TaSi2P2SeS (Pnma, #62) by r2SCAN => modulus of elasticity in shear 24 GPa, E-modulus 58 GPa
KLi2VSi4O12 (C2, #5) by r2SCAN => weighted surface energy of the Wulff shape 0.53 J/m2, dominant facet family's share of the equilibrium crystal shape (ECS) area 68 %
CsSi3P2 (C2/m, #12) by r²SCAN+rVV10 => K_0 52 GPa
PbHf24Si7O64 (P-42m, #111) by HSE06 => calculated bandgap 4.79 eV